DFT results

At the DFT (r2SCAN) level, the niobium oxide Nb₂O₅ (Pmmn, No. 59) shows a D_calc of 4.500 g/cc, a mean NN distance of 1.857 Å, a lattice parameter along the a axis of 3.822 Å, a b of 12.93 Å, a c of 3.971 Å and a mean Nb-site bond distance (CN = 5) of 1.971 Å. In the lab, Nb2O5 (phase not stated) shows a density of 4.47 g/cm³ (theoretical (fully dense)). At the DFT (PBE) level, Ca3SSe2 (P-6m2) (P-6m2 order with 19% unlike pairs) shows a D_calc of 3.345 g/cc, a mean NN distance of 2.932 Å, a lattice parameter along the a axis of 4.102 Å and a c of 21.13 Å. At the DFT (PBE) level, RuNi (Cmmm) shows a D_calc of 10.40 g/cc, a mean NN distance of 2.557 Å, a lattice parameter along the a axis of 2.716 Å, a b of 4.335 Å, a c of 4.333 Å and a mean Ni-site bond distance (CN = 14) of 2.725 Å. According to DFT (PBEsol), the barium calcium tin oxide Ba₂CaSn₃O₉ (Cmmm, No. 65) has a D_calc of 6.608 g/cc, a mean NN distance of 2.199 Å, a lattice parameter along the a axis of 5.789 Å, a b of 17.31 Å, a c of 4.086 Å and a mean Sn-site bond distance (CN = 6) of 2.044 Å.